First-principles data

## Si3N4, N PKA, β-Si3N4, site on a C_3 axis, CN = 3 (Si), 182-atom cell, T = 0 K, E_PKA = 17.2 eV, initial velocity ≈3° from antiparallel to one PKA→neighbor bond, 58° from parallel to a PKA→neighbor bond, 92° from c, impact parameter b = 1.2 Å to N at 2.5 Å along the path, one MD run
PBEsol on r²SCAN geometries results
remark: not checked against measurements
stored defect energy after relaxation: 7.76 eV

## AlN [P63mc], recoiling N atom, wurtzite structure, bonded to 4 Al, 192-atom cell at 0 K, kicked along [0.11 0.08 -0.19 -1], 10° from pointing at a bonded neighbour, on a line that passes 0.3 Å from the Al atom 1.9 Å ahead, one trajectory after a recoil of 51.4 eV
PBEsol on r²SCAN geometries results
remark: not checked against measurements
stored defect energy after relaxation: 8.78 eV

## Al2O3, O PKA, corundum structure, PKA coordinated by 4 Al, 190-atom supercell, T = 0 K, recoil direction about 3° from [10-10] and 39° from the direction to a bonded neighbor, impact parameter 0.2 Å with the O atom 2.9 Å ahead, single trajectory at a PKA energy of 56.3 eV
HSE06 on r²SCAN geometries results
remark: not checked against measurements
stored defect energy after relaxation: 11.24 eV